First-principles data

[r²SCAN] ZnSbAs in P3m1, using the HgSbAs cell parameters (remark: doubtful): mean Fermi velocity = 7.778 10⁵ m/s
[r²SCAN] MoCrO6 in P4/mmm, under 5 GPa: change in volume = -2.147 %
[GGA-PBEsol] PdNiTa in Pmmn: formation energy = -0.39 eV per atom
[r²SCAN] hexagonal close-packed niobium: density of states within about 0.2 eV of the Fermi level = 1.311 states/eV per atom, mean Fermi velocity = 4.980 10⁵ m/s, energy relative to the bcc structure = 309.6 meV/atom
[HSE06] VMoP2 in P3m1 (remark: doubtful: it includes the strain energy of another functional's geometry): formation energy = -0.81 eV per atom
[r²SCAN] CaGeSe2 in Fd-3m: formation energy = -1.16 eV per atom
[PET-OMAD-S+D3(BJ) (machine-learned potential)] GaInS3 in Cmc21: volume = 21.1 Å³ per atom
[HSE06] brownmillerite-type dicalcium aluminate, under 2 GPa: longest distance from O to its first shell of neighbours = 1.886 Å, change in volume = -1.224 %
[r²SCAN] IrAgNi2Al4 in I4mm: bulk modulus = 167 GPa
[WC] RhFe3Hf4 in Pmmm: density of states within about 0.2 eV of the Fermi level = 0.641 states/eV per atom, spin polarisation near the Fermi level = 48.76 %, largest spin moment on one atom = 0.505 μB
[GGA-PBEsol] PbIrBa in P4/nmm, under 4 GPa: density of states within about 0.2 eV of the Fermi level = 0.707 states/eV per atom
[HSE06] SnZnGePAs in P1: volume = 22.0 Å³ per atom
[GGA-PBEsol] Al2MgGeO6 in R3: volume = 9.1 Å³ per atom
[HSE06+D3] C2H8AtN in C2/m: theoretical smallest direct gap = 4.838 eV, hole mass (harmonic mean over directions) = 1.527 m_e
[GGA-PBEsol] Ni2WSi2 in I4/mmm: theoretical band gap = 0.00 eV
[HSE06+D3(BJ)] C16H4F6P2S2 in P-1: formation energy = -0.30 eV per atom